Calculated properties

We ran r2SCANh on MgBe7Ge8N16 (#1) and found that its theoretical energy band gap is 4.86 eV. When CaYGe2 (#63) is calculated with r2SCAN, the theoretical energy band gap is 0.00 eV.